Computed values

Task: estimate the r²SCAN with HSE06 band edges result for strontium-site lanthanum in strontium hafnate in Pnma, orthorhombic (remark: further charges may be stable).
Answer: unpaired electrons (charge +1) 0.00 and unpaired electrons (charge 0) 1

Task: estimate the r²SCAN+rVV10 with HSE06 band edges result for sulfur-site nitrogen in AuAsS in Pca21, orthorhombic.
Answer: unpaired electrons (charge 0) 1 and unpaired electrons (charge -1) 0.00

Q: What does r²SCAN+rVV10 with HSE06 band edges give for tin-site aluminum in tin(IV) iodate in P-1, triclinic?
A: The unpaired electrons (charge +2) is 1, the unpaired electrons (charge +1) is 0.00, the unpaired electrons (charge 0) is 1 and the unpaired electrons (charge -1) is 0.00.

Q: What does r²SCAN+rVV10 with HSE06 band edges give for a chlorine vacancy defect in C14H14Cl2N4Zn in P21, monoclinic (Wyckoff position 2a (0.08, 0.18, 0.37))?
A: The unpaired electrons (charge +1) is 0.00, the unpaired electrons (charge 0) is 1 and the unpaired electrons (charge -1) is 0.00.

Task: estimate the r²SCAN with HSE06 band edges result for interstitial oxygen in IrV3O9 in C2/c, monoclinic (remark: further charges may be stable).
Answer: unpaired electrons (charge -1) 1 and unpaired electrons (charge -2) 0.00

Task: estimate the r²SCAN with HSE06 band edges result for Ti on Mg's site in karrooite (MgTi2O5) in Cmcm (remark: further charges may be stable).
Answer: unpaired electrons (charge +2) 0.00 and unpaired electrons (charge +1) 1

Task: estimate the r²SCAN with HSE06 band edges result for oxygen-site fluorine in Sr5Ga6O14 in P21/c, monoclinic (Wyck. 4e, frac. coords [0.11, 0.72, 0.91]).
Answer: unpaired electrons (charge +1) 0.00, unpaired electrons (charge 0) 1 and unpaired electrons (charge -1) 0.00

Task: estimate the r²SCAN with HSE06 band edges result for interstitial N in LiSi2N3 in Cmc21.
Answer: unpaired electrons (charge +2) 1, unpaired electrons (charge +1) 2, unpaired electrons (charge 0) 1, unpaired electrons (charge -1) 0.00, unpaired electrons (charge -2) 1 and unpaired electrons (charge -3) 0.00

Q: What does r²SCAN with HSE06 band edges give for zinc-site copper in zinc oxysulfate in P21/m, monoclinic (Wyckoff position 2a (0, 0, 0))?
A: The unpaired electrons (charge +1) is 0.00, the unpaired electrons (charge 0) is 1 and the unpaired electrons (charge -1) is 0.00.

Q: What does r²SCAN+rVV10 with HSE06 band edges give for silicon-site titanium in orthorhombic silicon disulfide?
A: The unpaired electrons (charge 0) is 0.00 and the unpaired electrons (charge -1) is 1.

Task: estimate the r²SCAN with HSE06 band edges result for magnesium-site cobalt in cubic magnesium germanide.
Answer: unpaired electrons (charge 0) 3 and unpaired electrons (charge -1) 2

Q: What does r²SCAN with HSE06 band edges give for yttrium-site potassium in cubic yttrium oxide in Ia-3, cubic (Wyckoff position 8a (0, 0, 0)) (remark: further charges may be stable)?
A: The unpaired electrons (charge -1) is 1 and the unpaired electrons (charge -2) is 0.00.

Task: estimate the r²SCAN+rVV10 with HSE06 band edges result for Se vacancy in Ga2Se5 in C2/m (site 4i at 0.41 0 0.12) (remark: By its imaginary polar vibration the perfect crystal would distort at 0 K, and these numbers are for the undistorted form).
Answer: unpaired electrons (charge +1) 1, unpaired electrons (charge 0) 0.00, unpaired electrons (charge -1) 1 and unpaired electrons (charge -2) 0.00

Task: estimate the r²SCAN with HSE06 band edges result for a copper-on-tin antisite defect in kesterite Cu2BeSnSe4 (remark: further charges may be stable).
Answer: unpaired electrons (charge 0) 3, unpaired electrons (charge -1) 2 and unpaired electrons (charge -2) 1

Task: estimate the r²SCAN with HSE06 band edges result for a silver-on-tin antisite defect in AgSnO(AsO4) in C2/c, monoclinic (remark: further charges may be stable).
Answer: unpaired electrons (charge 0) 1, unpaired electrons (charge -1) 0.00 and unpaired electrons (charge -2) 1

Task: estimate the r²SCAN with HSE06 band edges result for aluminum-site magnesium in alpha-calcium pentafluoroaluminate in C2/c, monoclinic (remark: further charges may be stable).
Answer: unpaired electrons (charge 0) 1 and unpaired electrons (charge -1) 0.00

Task: estimate the r²SCAN with HSE06 band edges result for N on O's site in Y2WO6 in P212121 (site 4a at 0.18 0.64 0.82) (remark: further charges may be stable).
Answer: unpaired electrons (charge +3) 2, unpaired electrons (charge +2) 1, unpaired electrons (charge +1) 0.00, unpaired electrons (charge 0) 1 and unpaired electrons (charge -1) 0.00

Q: What does r²SCAN with HSE06 band edges give for Mg on Sc's site in Sc2TeO6 in P42/mnm (remark: further charges may be stable)?
A: The unpaired electrons (charge 0) is 1 and the unpaired electrons (charge -1) is 0.00.

Task: estimate the r²SCAN with HSE06 band edges result for interstitial barium in BaTe4O9 in C2/c, monoclinic (remark: further charges may be stable).
Answer: unpaired electrons (charge +2) 0.00, unpaired electrons (charge +1) 1 and unpaired electrons (charge 0) 0.00

Q: What does r²SCAN+rVV10 with HSE06 band edges give for tin-site nickel in β-tin selenide (remark: By its imaginary polar vibration the perfect crystal would distort at 0 K, and these numbers are for the undistorted form)?
A: The unpaired electrons (charge 0) is 2, the unpaired electrons (charge -1) is 1 and the unpaired electrons (charge -2) is 0.00.

Task: estimate the r²SCAN with HSE06 band edges result for Sn on Mg's site in Ag2MgSnS4 in P-42m (remark: further charges may be stable).
Answer: unpaired electrons (charge +2) 0.00, unpaired electrons (charge +1) 1 and unpaired electrons (charge 0) 0.00

Task: estimate the r²SCAN with HSE06 band edges result for a strontium vacancy defect in Sr2MgTeO6 in C2/m, monoclinic.
Answer: unpaired electrons (charge -1) 1 and unpaired electrons (charge -2) 0.00

Task: estimate the r²SCAN+rVV10 with HSE06 band edges result for selenium-site bromine in BaGa2Se4 in Cccm, orthorhombic (crystallographic site 8l, atomic coordinates 0.24, 0.91, 0).
Answer: unpaired electrons (charge +1) 0.00, unpaired electrons (charge 0) 1 and unpaired electrons (charge -1) 0.00

Q: What does r²SCAN with HSE06 band edges give for N on Ga's site in GaAlN2 in P3m1?
A: The unpaired electrons (charge +2) is 0.00, the unpaired electrons (charge +1) is 1, the unpaired electrons (charge 0) is 0.00, the unpaired electrons (charge -1) is 1 and the unpaired electrons (charge -2) is 0.00.

Q: What does r²SCAN with HSE06 band edges give for oxygen-site boron in B-tantalum pentoxide (8f site at (0.11, 0.45, 0.97)) (remark: further charges may be stable)?
A: The unpaired electrons (charge +3) is 0.00, the unpaired electrons (charge 0) is 1 and the unpaired electrons (charge -2) is 1.

Task: estimate the r²SCAN+rVV10 with HSE06 band edges result for a selenium-on-cadmium antisite defect in Cd3Te2Se in Cc, monoclinic (Wyckoff position 4a (0.0, 0.24, 0.52)) (remark: further charges may be stable).
Answer: unpaired electrons (charge +2) 0.00, unpaired electrons (charge +1) 1, unpaired electrons (charge 0) 0.00 and unpaired electrons (charge -2) 0.00

Task: estimate the r²SCAN+rVV10 with HSE06 band edges result for indium-site tin in potassium tetrabromoindate in Pnna, orthorhombic.
Answer: unpaired electrons (charge +1) 0.00, unpaired electrons (charge 0) 1 and unpaired electrons (charge -1) 0.00

Task: estimate the r²SCAN+rVV10 with HSE06 band edges result for Si on Te's site in Al2SiTe in I-42d.
Answer: unpaired electrons (charge -1) 1 and unpaired electrons (charge -2) 0.00

Task: estimate the r²SCAN with HSE06 band edges result for phosphorus-site oxygen in ordered BeGeAs0.5P1.5 in C2, monoclinic (Wyckoff position 2b at (0, 0.78, 0.5)).
Answer: unpaired electrons (charge +1) 0.00, unpaired electrons (charge 0) 1 and unpaired electrons (charge -1) 0.00

Task: estimate the r²SCAN with HSE06 band edges result for an oxygen vacancy defect in Ba3W2O9 in R-3c, rhombohedral (Wyck. 18e, frac. coords [0.85, 0, 0.25]) (remark: further charges may be stable).
Answer: unpaired electrons (charge +2) 0.00, unpaired electrons (charge +1) 1 and unpaired electrons (charge 0) 0.00

Task: estimate the r²SCAN with HSE06 band edges result for a bismuth vacancy defect in Ca2AgBiS4 in Fmm2, orthorhombic.
Answer: unpaired electrons (charge -2) 1 and unpaired electrons (charge -3) 0.00

Task: estimate the r²SCAN with HSE06 band edges result for Ba vacancy in Ba2TiOF6 in Cc (site 4a at 0 0.12 0) (remark: further charges may be stable).
Answer: unpaired electrons (charge +2) 0.00, unpaired electrons (charge +1) 1, unpaired electrons (charge -1) 1 and unpaired electrons (charge -2) 0.00